DFT results

1. rhombohedral Sr2ScIn3O8 [R-3m, no. 166]: MACE-MPA-0 (machine-learned potential) stiffness matrix element C44 28.54 GPa, ν_VRH 0.369, vL (polycrystal) 5.493 km/s, polycrystalline transverse sound velocity 2.503 km/s, ΘD (elastic) 337.2 K
2. trigonal InGa3As3Sb [P3m1, no. 156]: SOGGA stiffness matrix element C44 26.33 GPa, ν_VRH 0.283, empirical-model Hv 4.709 GPa, vL (polycrystal) 4.323 km/s, polycrystalline transverse sound velocity 2.378 km/s, ΘD (elastic) 269.0 K
3. Mg3Hg2SeTe4 [R3m]: SevenNet-0 (machine-learned potential) stiffness matrix element C44 10.39 GPa, ν_VRH 0.357, vL (polycrystal) 3.149 km/s, polycrystalline transverse sound velocity 1.484 km/s, ΘD (elastic) 153.6 K
4. Pb3ZnSe4 [R-3m]: GFN1-xTB (tight binding) stiffness matrix element C44 21.16 GPa, ν_VRH 0.387, vL (polycrystal) 3.469 km/s, polycrystalline transverse sound velocity 1.488 km/s, ΘD (elastic) 171.4 K
5. Zr2CdC [P63/mmc]: PET-OMat-S (machine-learned potential) stiffness matrix element C44 32.73 GPa, ν_VRH 0.270, vL (polycrystal) 4.947 km/s, polycrystalline transverse sound velocity 2.775 km/s, ΘD (elastic) 347.6 K
6. SiGe [P3m1]: GFN1-xTB (tight binding) stiffness matrix element C44 31.34 GPa, ν_VRH 0.286, empirical-model Hv 5.741 GPa, vL (polycrystal) 5.928 km/s, polycrystalline transverse sound velocity 3.245 km/s, ΘD (elastic) 377.9 K
7. rhombohedral Ca2Cu3Ga [R-3m, no. 166]: SevenNet-l3i5 (machine-learned potential) stiffness matrix element C44 21.97 GPa, ν_VRH 0.323, vL (polycrystal) 4.298 km/s, polycrystalline transverse sound velocity 2.198 km/s, ΘD (elastic) 278.7 K
8. hexagonal BaCdNH [P63mc, no. 186]: PET-MAD-S 1.6 (machine-learned potential) stiffness matrix element C44 32.39 GPa, ν_VRH 0.262, vL (polycrystal) 3.950 km/s, polycrystalline transverse sound velocity 2.243 km/s, ΘD (elastic) 279.3 K
9. rhombohedral Be3HgZn3Te7 [R3m, no. 160]: SevenNet-0 (machine-learned potential) stiffness matrix element C44 11.73 GPa, ν_VRH 0.357, vL (polycrystal) 3.397 km/s, polycrystalline transverse sound velocity 1.600 km/s, ΘD (elastic) 178.0 K
10. NiCuIn2 [P-6m2]: PET-OMat-S (machine-learned potential) stiffness matrix element C44 47.54 GPa, ν_VRH 0.369
11. tetragonal HfRu6Sn [P4/mmm, no. 123]: PET-OMat-S (machine-learned potential) stiffness matrix element C44 91.96 GPa, ν_VRH 0.362, vL (polycrystal) 5.041 km/s, polycrystalline transverse sound velocity 2.345 km/s, ΘD (elastic) 315.6 K
12. cubic FeN [F-43m, no. 216], on the lattice of ZnN: DFT (PBEsol) stiffness matrix element C44 68.78 GPa, maximum atom-resolved spin moment 0.000 μB, ν_VRH 0.196, vL (polycrystal) 5.891 km/s, polycrystalline transverse sound velocity 3.623 km/s, ΘD (elastic) 526.8 K